Calculated properties

1. HfO2 on Si(001), Si atom (bonded to 1 B at 2.08 Å and 3 Si at 2.32 to 2.37 Å; bonded to the added B; 1.9 Å into the Si from the interface) at a Si dangling bond (backed by two Si and one O) with B in place of the Si (charge 0; 0.9 Å into the Si from the interface) in a stack: PBEsol ΔSCF on HSE06 geometries (remark: atoms' shifts narrowly missed their lab check; one small model of the interface; the frozen core made Si's shifts 12% too large in test molecules) BE(Si 2p) − mean BE(Si 2p inside defect-free Si) -0.18 eV, silicon 2p chemical shift excluding final-state screening, referred to the average photoemission line inside the Si without the defect -0.30 eV, final-state contribution to the Si 2p core-level shift relative to the mean line inside defect-free Si 0.12 eV
2. model of the nitrided SiO₂–4H-SiC(11-20) interface, Si atom (bonded to 1 H at 1.75 Å and 4 C at 1.90 to 1.96 Å; bonded to the added H; 5.2 Å into the 4H-SiC from the interface) at interstitial H (charge -1; 3.8 Å into the 4H-SiC from the interface) in a stack: r²SCAN ΔSCF on HSE06 geometries (remark: atoms' shifts narrowly missed their lab check; one small model of the interface; the frozen core made Si's shifts 12% too large in test molecules) E_B(Si 2p, with defect) − E_B(Si 2p, same atom without defect) -0.61 eV
3. Si₄O₅N₂/Si(001) stack, Si atom (bonded to 1 O at 1.62 Å, 1 F at 1.66 Å and 2 Si at 2.31 to 2.35 Å; bonded to the added F; 1.1 Å into the Si from the interface) at a regular Si-Si bond with added F (charge +1; 0.9 Å into the Si from the interface) in a stack: PBEsol ΔSCF on HSE06 geometries (remark: atoms' shifts narrowly missed their lab check; one small model of the interface; the frozen core made Si's shifts 12% too large in test molecules) E_B(Si 2p, with defect) − E_B(Si 2p, same atom without defect) 1.32 eV, initial-state contribution to the Si 2p core-level shift relative to the same atom without the defect 0.94 eV, core-hole screening contribution to the Si 2p shift with respect to the same atom in the absence of the defect 0.38 eV
4. nitrided SiO₂ film on the Si(001) substrate, Si atom (bonded to 4 O at 1.61 to 1.63 Å; bonded to the added O; 5.7 Å into the amorphous SiO2 from the other interface) at a Si dangling bond (backed by three O) with added OH (charge 0; 5.4 Å into the amorphous SiO2 from the interface) in a stack: HSE06 ΔSCF (remark: atoms' shifts narrowly missed their lab check; one small model of the interface; the frozen core made Si's shifts 12% too large in test molecules; includes this model's interface dipole) BE(Si 2p) − mean BE(Si 2p inside defect-free Si) 3.89 eV
5. alpha-Al2O3 [R-3c], Ga on Al's site next to Si on Al's site, charge +1, atom: Si with 6 O at 1.75 to 1.88 Å, part of the defect: r²SCAN ΔSCF (remark: such values missed their lab check; the frozen core may make Si's shifts 10 to 20% too large) Si 2p XPS chemical shift vs. Si on the Al site (q = +1) -0.06 eV, initial-state term of ΔE_B(Si 2p) (reference: Si on the Al site, defect charge +1) -0.06 eV, core-hole screening contribution to the Si 2p binding-energy shift with respect to substitutional Si_Al with charge +1 0.00 eV
6. HfO2/SiO2 on Si(001), Si atom (bonded to 3 O at 1.60 to 1.80 Å and 1 Hf at 3.02 Å; 1.2 Å from the defect's centre; 0.3 Å into the amorphous HfO2 from the SiO2/HfO2 interface nearest the channel's upper face) at an O vacancy (charge 0; 0.1 Å into the amorphous SiO2 from the SiO2/HfO2 interface nearest the channel's upper face) in a stack: PBEsol ΔSCF on HSE06 geometries (remark: atoms' shifts narrowly missed their lab check; one small model of the interface; a final state kept from drawing electrons into an empty level; the frozen core made Si's shifts 12% too large in test molecules) E_B(Si 2p, with defect) − E_B(Si 2p, same atom without defect) -0.90 eV, initial-state contribution to the Si 2p core-level shift relative to the same atom without the defect -0.33 eV, core-hole screening contribution to the Si 2p shift with respect to the same atom in the absence of the defect -0.57 eV
7. amorphous HfO2 on amorphous SiO2, Si atom (bonded to 4 O at 1.60 to 1.64 Å; 7.4 Å from the defect's centre; 1.5 Å into the amorphous SiO2 from the other interface) at interstitial H (charge +1; 5.7 Å into the amorphous SiO2 from the interface) in a stack: r²SCAN ΔSCF on HSE06 geometries (remark: atoms' shifts narrowly missed their lab check; one small model of the interface; the frozen core made Si's shifts 12% too large in test molecules) E_B(Si 2p, with defect) − E_B(Si 2p, same atom without defect) 0.26 eV
8. HfO₂/SiO₂ bilayer on (001)-oriented Si₀.₇₅Ge₀.₂₅ epitaxially strained to the Si lattice, Si atom (bonded to 1 H at 1.49 Å, 1 O at 1.68 Å, 1 Si at 2.34 Å and 1 Ge at 2.42 Å; bonded to the added H; 0.3 Å into the Si0.75Ge0.25 from the Si0.75Ge0.25/SiO2 interface at the channel's upper face) at an O vacancy with added H and OH (charge 0; 0.2 Å into the amorphous SiO2 from the Si0.75Ge0.25/SiO2 interface at the channel's upper face) in a stack: HSE06 ΔSCF (remark: atoms' shifts narrowly missed their lab check; one small model of the interface; the alloy is an ordered stand-in; the frozen core made Si's shifts 12% too large in test molecules) E_B(Si 2p, with defect) − E_B(Si 2p, same atom without defect) -0.72 eV